formula; symmetry; system; theory; remark; equilibrium activation energy of diffusion by W vacancies, from its most stable site (W-rich) [eV]; equilibrium activation energy of diffusion by W vacancies, from its most stable site (C-rich) [eV]
ditungsten carbide (W2C); P-31m; Cd solute, chemical potentials bounded by the elemental phases or spontaneous vacancy formation, competing compounds not considered; PBEsol on r2SCAN geometries; the same calculation in r2SCAN missed its lab check; 4.90; 4.80